First-principles data

When a sulfur-on-chlorine substitution (site 3 of 4) in AgCl2Na in P2/m (substituted fraction x = 1/12) is calculated with PBE, the calculated widest DOS gap near the Fermi level E_F is 1.681 eV and the calculated HOMO-LUMO gap is 0.000 eV. When Sn3Ge6Se2S4Te3 in Cm is calculated with PET-OMAD-S (machine-learned potential), the bulk modulus B_0 is 39 GPa. We ran PW91 on cubic double perovskite Ba2CaMoO6 (remark: doubtful: it includes the strain energy of another functional's geometry) and found that its E_form is -2.84 eV/atom. When a 2D form of alpha-OSn in P4/nmm (number of layers: 2) is calculated with rev-vdW-DF2, the IP is 4.77 eV. In the lab, OSn (P4/nmm) shows an ionisation energy of 4.65 eV (film, p-type, measured in air, photoelectron spectroscopy in air). When the (100) surface of TiSiO4 in Cmmm (6.3 Å film) is calculated with PBEsol, the electron affinity χ is 4.67 eV. When the (110) CdNa2Si surface in F-43m (film thickness 12.3 Å) is calculated with LDA, the workfunction is 2.38 eV. When a 2D form of 1T-PtSe2 (number of layers: 2) is calculated with LDA, the IP is 4.96 eV. When Ca2NF in R-3m is calculated with PBE, the E_form is -2.05 eV/atom.